Calculated properties

Q: What does EAM (force field) give for TaW2 (space group Fmmm, No. 69) (+0.75% uniaxial strain along [010])?
A: The V/N is 16.5 Å³ per atom.